Simulation summary

| compound | symmetry | system | theory | N(E) within ~0.4 eV of E_F [states/eV per atom] |
|---|---|---|---|---|
| ZrMo2N3 (zirconium molybdenum nitride) | #182 | +2.4% equibiaxial strain in (11-20) | RPBE | 0.395 |